{"formula": "PuPt3", "sg": "Pm-3m, #221", "xc": "DFT (r2SCAN)", "formation energy [eV/atom]": -0.9, "measured": "formation enthalpy -219 kJ/mol (298 K, Knudsen effusion mass spectrometry)"}